Q: What does LC-ωPBE-D3(BJ)/SMD//B3LYP-D4 give for Si-Si bond cleavage by aqueous HF2⁻ in the Si(OSiH3)(SiH3)2-SiH3 cluster model of silicon beneath its native oxide (3 extra explicit H2O, [etchant] = 1 M, associative pathway) (remark: this method missed its lab check)?
A: The ΔG of the reactant complex vs. separated reactants (25 °C) is 32.9 kJ/mol, the Gibbs activation energy ΔG‡ of TS1 measured from the separate reactants (2 H transfers with formation of the Si-F bond, 25 °C) is 52.9 kJ/mol, the Gibbs energy change from the separated reactants to the first intermediate (adduct) at 25 °C is 50.4 kJ/mol, the ΔG(IM2) relative to isolated reactants (bond cleaved, new group on central atom, T = 25 °C) is 97.7 kJ/mol and the Gibbs free energy of the product complex relative to the separated reactants at 25 °C is -67.3 kJ/mol.

Q: What does ωB97M-V/SMD//B3LYP-D4 give for acid hydrolysis of the Al–N bond in the AlN cluster model Al(NH2)2(NH3)-NHAl(NH2)2(NH3) by aqueous H3O⁺ (hydrolytic pathway, 1 M etchant, 3 added explicit waters) (remark: this method missed its lab check; includes the metal's uptake of water; the metal may hold too few waters; forms with a further bridge, which can be much lower, were left out)?
A: The ΔG of the reactant complex vs. separated reactants (25 °C) is -364.6 kJ/mol, the ΔG‡ (Al–N cleavage, 25 °C, vs. separated reactants) is -310.9 kJ/mol and the Gibbs free energy of the product complex relative to the separated reactants at 25 °C is -363.4 kJ/mol.

Q: What does PBE0-D3(BJ)/SMD//B3LYP-D4 give for the oxidation by aqueous H2SO5 of the Si-Si bond at a (100)-like SiH(OH)-Si edge site of the H-terminated Si10 cage model of silicon (3 extra waters included explicitly, relative to the preassociated etchant at 1 M, multistep oxidation path) (remark: this method missed its lab check)?
A: The ΔG of the reactant complex vs. separated reactants (25 °C) is 12.7 kJ/mol, the Gibbs activation energy ΔG‡ of TS1 measured from the separate reactants (2 H transfers with formation of the Si-O bond, 25 °C) is 87.6 kJ/mol, the Gibbs free energy of the intermediate (adduct) relative to the separated reactants at 25 °C is 82.0 kJ/mol, the free energy of the second transition state (Si–O bond forming, Si–Si and O–O bonds breaking, hydrogen transfer) with respect to the isolated reactants at 25 °C is 91.0 kJ/mol and the Gibbs free energy of the product complex relative to the separated reactants at 25 °C is -464.5 kJ/mol.

Task: estimate the ωB97M-V/SMD//B3LYP-D4 result for Ga–O bond cleavage in the gallium silicate cluster model Ga(OH)2(H2O)–OSi(OH)3 by HF with H3O⁺ in aqueous solution (reactants plus 3 explicit H2O, preformed etchant complex conc. 1 M, incoming group attaches to the metal first) (remark: this method missed its lab check; includes the metal's uptake of water; the metal may hold too few waters; forms with a further bridge, which can be much lower, were left out).
Answer: ΔG of the reactant complex vs. separated reactants (25 °C) -50.5 kJ/mol, G(first intermediate) − G(separated reactants) at 25 °C (intermediate with the bond intact and a new non-water group on the metal) -75.8 kJ/mol, relative free energy of the second transition structure (H transfer) at 25 °C, with the sum of the isolated reactants set to zero -43.0 kJ/mol, Gibbs free energy change at 25 °C from the separated reactants to the second intermediate, with the bond intact and a new non-water ligand on the metal center -51.4 kJ/mol and free energy of the third transition state (Ga-O bond breaking) with respect to the isolated reactants at 25 °C -30.0 kJ/mol

Q: What does r²SCAN-D4/SMD//B3LYP-D4 give for HF-mediated Si–O bond scission in the SiO2 model cluster Si(OH)3-OSi(OH)2F in water (3 extra explicit H2O, [etchant] = 1 M, associative pathway) (remark: this method missed its lab check)?
A: The ΔG of the reactant complex vs. separated reactants (25 °C) is 2.8 kJ/mol, the Gibbs activation energy ΔG‡ of TS1 measured from the separate reactants (2 H transfers with formation of the Si-F bond, 25 °C) is 38.1 kJ/mol, the Gibbs energy change from the separated reactants to the first intermediate (adduct) at 25 °C is 23.7 kJ/mol, the relative free energy of the second transition structure (H transfer) at 25 °C, with the sum of the isolated reactants set to zero is 25.8 kJ/mol, the Gibbs free energy of the second intermediate (adduct) relative to the separated reactants at 25 °C is 26.3 kJ/mol and the free energy of the third transition state (Si-O bond breaking) with respect to the isolated reactants at 25 °C is 32.1 kJ/mol.

Task: estimate the DLPNO-CCSD(T)/CBS//B3LYP-D4 plus ωB97M-V/SMD solvation result for the aqueous cleavage of the Si-H bond of Si(SiH3)3-H (a cluster model of silicon) by HF (4 further explicit waters, etchant at 1 mol/L, associative path) (remark: this method missed its lab check).
Answer: ΔG of the reactant complex vs. separated reactants (25 °C) 32.8 kJ/mol, Gibbs free energy of the intermediate (adduct) relative to the separated reactants at 25 °C 98.8 kJ/mol, Gibbs free energy of TS2 (Si–H bond cleavage with H transfer) relative to the separated reactants at 25 °C 106.6 kJ/mol and Gibbs free energy of the product complex relative to the separated reactants at 25 °C -14.9 kJ/mol

Task: estimate the PBE0-D3(BJ)/SMD//B3LYP-D4 result for the aqueous cleavage of the Si-Si bond of Si(OH)F-Si on an edge of a ten-atom cage cut from silicon and capped with H, as on a (100) face (a cluster model of silicon) by acid hydrolysis with H3O⁺ (3 extra explicit H2O, [etchant] = 1 M, associative pathway) (remark: this method missed its lab check; probably too high, as the hydronium must stay beside the bond).
Answer: ΔG of the reactant complex vs. separated reactants (25 °C) 22.1 kJ/mol, ΔG of TS1 for Si-O bond formation at 25 °C with respect to the separate reactants 74.6 kJ/mol, Gibbs energy change from the separated reactants to the first intermediate (adduct) at 25 °C 65.6 kJ/mol, Gibbs free energy of the second intermediate (adduct) relative to the separated reactants at 25 °C 94.7 kJ/mol, Gibbs free energy of the Si–Si-cleavage TS3 relative to the free reactants at 25 °C 121.7 kJ/mol and ΔG(INT3) vs. separated reactants (bond broken, new group on the center, 25 °C) 110.6 kJ/mol

Q: What does ωB97M-V/SMD//B3LYP-D4 give for joint attack of aqueous HF and H3O⁺ on cluster-modeled low-k organosilicate (Si(OH)2F-CH3) with Si-C bond rupture (microsolvated by 3 additional H2O, c(preassociated etchant) = 1 mol/L, associative path) (remark: this method missed its lab check)?
A: The ΔG of the reactant complex vs. separated reactants (25 °C) is 26.2 kJ/mol, the free energy of TS1 (Si–F formation with H transfer) relative to the isolated reactants at 25 °C is 57.0 kJ/mol, the Gibbs free energy of the intermediate (adduct) relative to the separated reactants at 25 °C is 42.4 kJ/mol, the G(TS2) − ΣG(isolated reactants) for Si–C bond breaking with H transfer at 25 °C is 150.1 kJ/mol and the Gibbs free energy of the product complex relative to the separated reactants at 25 °C is -78.0 kJ/mol.

Q: What does ωB97M-V/C-PCM//B3LYP-D4 give for the aqueous cleavage of the Ge-Ge bond of Ge(OH)2-Ge on an edge of a ten-atom cage cut from germanium and capped with H, as on a (100) face (a cluster model of germanium) by F⁻ (3 extra explicit H2O, [etchant] = 1 M, associative pathway) (remark: this method missed its lab check)?
A: The ΔG of the reactant complex vs. separated reactants (25 °C) is 25.8 kJ/mol, the ΔG of TS1 for Ge-F bond formation at 25 °C with respect to the separate reactants is 63.6 kJ/mol, the Gibbs energy change from the separated reactants to the first intermediate (adduct) at 25 °C is 34.9 kJ/mol, the Gibbs free energy of TS2 (Ge–Ge bond cleavage) relative to the separated reactants at 25 °C is 74.8 kJ/mol, the ΔG(IM2) relative to isolated reactants (bond cleaved, new group on central atom, T = 25 °C) is 66.4 kJ/mol and the free energy of the third activated complex (H transfer) relative to the sum of the individual reactant free energies at 25 °C is 105.1 kJ/mol.

Q: What does ωB97M-V/C-PCM//B3LYP-D4 give for wet-chemical Si-H bond oxidation by aqueous H2O2 in a Si(SiH3)3-H cluster representing silicon (+6 explicit H2O, 1 M etchant, 1-step oxidation) (remark: this method missed its lab check)?
A: The ΔG of the reactant complex vs. separated reactants (25 °C) is 38.2 kJ/mol, the Gibbs free energy of the transition state (Si–O and H–O formation, Si–H and O–O cleavage) relative to the separated reactants at 25 °C is 152.0 kJ/mol and the Gibbs free energy of the product complex relative to the separated reactants at 25 °C is -372.4 kJ/mol.

Q: What does ωB97M-V/C-PCM//B3LYP-D4 give for the aqueous oxidation of the Ge-H bond of Ge(SiH3)3-H (a cluster model of SiGe) by peracetic acid with HF (3 further explicit waters, etchant at 1 mol/L, its parts already together, one-step oxidation) (remark: this method missed its lab check)?
A: The ΔG of the reactant complex vs. separated reactants (25 °C) is 35.0 kJ/mol and the Gibbs free energy of the product complex relative to the separated reactants at 25 °C is -329.3 kJ/mol.

Q: What does DLPNO-CCSD(T)/CBS//B3LYP-D4 plus ωB97M-V/SMD solvation give for cleavage of SiH2(SiH3)-H at the Si-H bond by HF2⁻ in the presence of NH4⁺ in aqueous solution, as a model of silicon (microsolvated by 3 additional H2O, c(preassociated etchant) = 1 mol/L, associative path) (remark: this method missed its lab check)?
A: The ΔG of the reactant complex vs. separated reactants (25 °C) is 35.0 kJ/mol, the free energy of TS1 (Si–F formation with H transfer) relative to the isolated reactants at 25 °C is 85.1 kJ/mol, the Gibbs free energy of the intermediate (adduct) relative to the separated reactants at 25 °C is 80.7 kJ/mol, the Gibbs free energy of TS2 (Si–H bond cleavage with H transfer) relative to the separated reactants at 25 °C is 84.4 kJ/mol and the Gibbs free energy of the product complex relative to the separated reactants at 25 °C is -47.4 kJ/mol.

Q: What does PBE0-D3(BJ)/SMD//B3LYP-D4 give for the aqueous cleavage of the Si-H bond of SiH2(NH2)-H (a cluster model of hydrogen-rich nitride or polysilazane) by HF (3 extra explicit H2O, [etchant] = 1 M, associative pathway) (remark: this method missed its lab check)?
A: The ΔG of the reactant complex vs. separated reactants (25 °C) is 6.0 kJ/mol, the ΔG of TS1 for Si-F bond formation at 25 °C with respect to the separate reactants is 24.5 kJ/mol, the Gibbs energy change from the separated reactants to the first intermediate (adduct) at 25 °C is -44.1 kJ/mol, the ΔG of TS2 vs. separated reactants (Si–O formation, 25 °C) is 8.3 kJ/mol, the Gibbs free energy of the second intermediate (adduct) relative to the separated reactants at 25 °C is 4.3 kJ/mol and the Gibbs energy of the third transition state relative to the separated reactants (Si-H breaks and 3 H transfers, 25 °C) is 47.8 kJ/mol.

Task: estimate the ωB97M-V/C-PCM//B3LYP-D4 result for the aqueous oxidation of the Si-P bond of SiH2(OH)-PH2 (a cluster model of phosphorus-doped silicon) by ClO⁻ (explicit solvation by 3 extra waters, 1 molar etchant, oxidation in more than one elementary step) (remark: this method missed its lab check).
Answer: ΔG of the reactant complex vs. separated reactants (25 °C) 14.9 kJ/mol, ΔG of TS1 for Si-O bond formation at 25 °C with respect to the separate reactants 32.4 kJ/mol, Gibbs free energy of the intermediate (adduct) relative to the separated reactants at 25 °C 19.2 kJ/mol, Gibbs energy of the second transition state relative to the separated reactants, P–O forms, Si–P breaks and O–Cl breaks, 25 °C 41.9 kJ/mol and Gibbs free energy of the product complex relative to the separated reactants at 25 °C -395.0 kJ/mol

Task: estimate the ωB97M-V/C-PCM//B3LYP-D4 result for cleavage of the Ge–O bond of GeF3–OSi(OH)3, a molecular model of germanium silicate, by H2O2 in aqueous solution with retention of the O–O linkage (3 extra explicit H2O, [etchant] = 1 M, associative pathway) (remark: this method missed its lab check).
Answer: ΔG of the reactant complex vs. separated reactants (25 °C) 26.8 kJ/mol, Gibbs energy change from the separated reactants to the first intermediate (adduct) at 25 °C -13.1 kJ/mol, ΔG of TS2 vs. separated reactants (Ge–O formation, 25 °C) -11.8 kJ/mol, Gibbs free energy of the second intermediate (adduct) relative to the separated reactants at 25 °C -31.0 kJ/mol, relative free energy of TS3 (2 H transfers, 25 °C, isolated reactants = 0) -7.4 kJ/mol and G_rel of the 3rd intermediate (adduct, T = 25 °C, zero at isolated reactants) -20.7 kJ/mol

Q: What does DLPNO-CCSD(T)/CBS//B3LYP-D4 plus ωB97M-V/SMD solvation give for the aqueous cleavage of the Si-Si bond of SiF3-SiH2PH2 (a cluster model of phosphorus-doped silicon) by water (model with 3 extra explicit waters, reacting associatively in pure water) (remark: this method missed its lab check)?
A: The ΔG of the reactant complex vs. separated reactants (25 °C) is 24.7 kJ/mol, the free energy of TS1 (Si–O formation with H transfer) relative to the isolated reactants at 25 °C is 53.5 kJ/mol, the Gibbs free energy of the intermediate (adduct) relative to the separated reactants at 25 °C is 25.5 kJ/mol, the free energy of the second transition state (Si–Si bond breaking with hydrogen transfer) with respect to the isolated reactants at 25 °C is 100.6 kJ/mol and the Gibbs free energy of the product complex relative to the separated reactants at 25 °C is -87.8 kJ/mol.

Task: estimate the PBE0-D3(BJ)/SMD//B3LYP-D4 result for the aqueous cleavage of the Hf-O bond of Hf(OH)3-OZr(OH)3 (a cluster model of doped or mixed HfO2) by water (hydrolysis in pure H₂O, 3 explicit waters in addition to the reactants) (remark: this method missed its lab check; includes the metal's uptake of water; the metal may hold too few waters; forms with a further bridge, which can be much lower, were left out).
Answer: ΔG of the reactant complex vs. separated reactants (25 °C) -71.1 kJ/mol, ΔG‡ (Hf–O cleavage, 25 °C, vs. separated reactants) -23.5 kJ/mol and Gibbs free energy of the product complex relative to the separated reactants at 25 °C -43.3 kJ/mol

Q: What does ωB97M-V/SMD//B3LYP-D4 give for the aqueous cleavage of the Ge-O bond of GeH2(GeH3)-OH (a cluster model of germanium) by acid hydrolysis with H3O⁺ (3 extra explicit H2O, [etchant] = 1 M, associative pathway) (remark: this method missed its lab check)?
A: The ΔG of the reactant complex vs. separated reactants (25 °C) is 15.2 kJ/mol, the Gibbs free energy of the intermediate (adduct) relative to the separated reactants at 25 °C is 19.0 kJ/mol and the Gibbs free energy of the product complex relative to the separated reactants at 25 °C is 19.4 kJ/mol.

Q: What does ωB97M-V/C-PCM//B3LYP-D4 give for Si–C bond cleavage in the SiC or SiCO cluster model SiF3-CH2Si(OH)3 by OH⁻ in aqueous solution (3 extra explicit H2O, [etchant] = 1 M, associative pathway) (remark: this method missed its lab check)?
A: The ΔG of the reactant complex vs. separated reactants (25 °C) is -16.7 kJ/mol, the Gibbs energy of the first transition state relative to the separated reactants (2 Si-O bonds form and H transfer, 25 °C) is 30.4 kJ/mol, the Gibbs free energy of the intermediate (adduct) relative to the separated reactants at 25 °C is -26.6 kJ/mol, the G(TS2) − ΣG(isolated reactants) for Si–C bond breaking with H transfer at 25 °C is 71.0 kJ/mol and the Gibbs free energy of the product complex relative to the separated reactants at 25 °C is -171.5 kJ/mol.

Task: estimate the ωB97M-V/SMD//B3LYP-D4 result for the aqueous cleavage of the Si-Si bond of SiHF-Si on an edge of a ten-atom cage cut from silicon and capped with H, as on a (100) face (a cluster model of silicon) by F⁻ with NH4⁺ (3 further explicit waters, etchant at 1 mol/L, its parts already together, associative path) (remark: this method missed its lab check).
Answer: ΔG of the reactant complex vs. separated reactants (25 °C) 6.6 kJ/mol, Gibbs energy change from the separated reactants to the first intermediate (adduct) at 25 °C 1.2 kJ/mol, ΔG(IM2) relative to isolated reactants (bond cleaved, new group on central atom, T = 25 °C) 46.5 kJ/mol, ΔG(INT3) vs. separated reactants (bond broken, new group on the center, 25 °C) 48.4 kJ/mol, fourth transition-state free energy with respect to infinitely separated reactants (hydrogen transfer, 25 °C) 53.4 kJ/mol and Gibbs free energy of the product complex relative to the separated reactants at 25 °C -83.4 kJ/mol

Q: What does LC-ωPBE-D3(BJ)/SMD//B3LYP-D4 give for cleavage of the Si–O bond of Si(CH3)2(OH)–OSi(OH)3, a molecular model of a low-κ organosilicate dielectric, by HF together with H3PO4 in water (microsolvated by 3 additional H2O, c(preassociated etchant) = 1 mol/L, associative path) (remark: this method missed its lab check)?
A: The ΔG of the reactant complex vs. separated reactants (25 °C) is 11.9 kJ/mol, the Gibbs activation energy ΔG‡ of TS1 measured from the separate reactants (3 H transfers with formation of the Si-F bond, 25 °C) is 81.0 kJ/mol, the Gibbs energy change from the separated reactants to the first intermediate (adduct) at 25 °C is 54.6 kJ/mol, the Gibbs free energy of the second intermediate (adduct) relative to the separated reactants at 25 °C is 72.7 kJ/mol and the Gibbs free energy of the product complex relative to the separated reactants at 25 °C is -0.1 kJ/mol.

Task: estimate the ωB97M-V/SMD//B3LYP-D4 result for the aqueous cleavage of the Si-O bond of SiH(CH3)2-OSiH3 (a cluster model of a silylated oxide or low-k film) by HF2⁻ (3 further explicit waters, etchant at 1 mol/L, associative path) (remark: this method missed its lab check).
Answer: ΔG of the reactant complex vs. separated reactants (25 °C) 31.6 kJ/mol, ΔG of TS1 for Si-F bond formation at 25 °C with respect to the separate reactants 77.6 kJ/mol, Gibbs free energy of the intermediate (adduct) relative to the separated reactants at 25 °C 48.0 kJ/mol, relative Gibbs energy of TS2 (Si-O cleavage and H transfer, 25 °C, separated reactants = 0) 62.7 kJ/mol and Gibbs free energy of the product complex relative to the separated reactants at 25 °C 28.6 kJ/mol

Q: What does DLPNO-CCSD(T)/CBS//B3LYP-D4 plus ωB97M-V/SMD solvation give for the aqueous cleavage of the Si-Si bond of Si(OH)3-SiH2BH3⁻ (a cluster model of boron-doped silicon) by water (3 further explicit waters, in pure water, associative path) (remark: this method missed its lab check)?
A: The ΔG of the reactant complex vs. separated reactants (25 °C) is 11.4 kJ/mol, the Gibbs activation energy ΔG‡ of TS1 measured from the separate reactants (2 H transfers with formation of the Si-O bond, 25 °C) is 123.1 kJ/mol, the Gibbs free energy of the intermediate (adduct) relative to the separated reactants at 25 °C is 117.7 kJ/mol, the free energy of the second transition state (Si–Si bond breaking with hydrogen transfer) with respect to the isolated reactants at 25 °C is 169.5 kJ/mol and the Gibbs free energy of the product complex relative to the separated reactants at 25 °C is -95.1 kJ/mol.

Task: estimate the ωB97M-V/C-PCM//B3LYP-D4 result for acid hydrolysis of the Y–O bond in the Y2O3 cluster model Y(OH)2(H2O)-OY(OH)2(H2O) by aqueous H3O⁺ (hydrolytic pathway, 1 M etchant, 3 added explicit waters) (remark: this method missed its lab check; includes the metal's uptake of water; the metal may hold too few waters; forms with a further bridge, which can be much lower, were left out).
Answer: ΔG of the reactant complex vs. separated reactants (25 °C) -189.1 kJ/mol, ΔG‡ (Y–O cleavage, 25 °C, vs. separated reactants) -123.4 kJ/mol and Gibbs free energy of the product complex relative to the separated reactants at 25 °C -136.4 kJ/mol